Task: estimate the HSE06 result for a Hf$_{Ga}$ center in hexagonal gallium nitride.
Answer: M$_{tot}$ (q = +1) 0 μB

Task: estimate the HSE06 result for Al on Hf's site next to La on Hf's site in monoclinic HfO2 in P21/c.
Answer: M$_{tot}$ (q = -2) 0 μB

Q: What does HSE06 give for the Li$_{Ga}$–Zr$_{Ga}$ complex in monoclinic gallium oxide (remark: another spin is within 0.1 eV)?
A: The M$_{tot}$ (q = +2) is 3 μB.

Task: estimate the HSE06 result for Sn on Si's site next to interstitial O in diamond cubic Si in Fd-3m.
Answer: M$_{tot}$ (q = 0) 0 μB